Calculated properties

According to r2SCAN+rVV10//rev-vdW-DF2, the reaction Ru(CH2CHCHCH2)(PhEt)* → Ru(CH2CHCHCH)(PhEt)* + H* on Ru(0001) (PhEt: ethylbenzene) (remark: this method puts whole depositions too far uphill; a bond is so stretched that an adsorbate may be little more than its pieces) has a surface reaction energy ΔE, each adsorbate in its own cell of -0.77 eV.
At the r²SCAN level, interstitial F next to interstitial O in diamond-cubic Ge (Fd-3m) (at the measured lattice, charge +1, Cs symmetry, local vibrational mode: the 3rd highest of 4, mainly a stretch of Ge-F) shows a mode frequency (harmonic) of 488 1/cm, a harmonic frequency calculated in the 64-atom host supercell with one k-point of 478 1/cm and a ¹⁸O-labelled mode wavenumber in the harmonic approximation (label replacing the ¹⁶O of the defect) of 486 1/cm.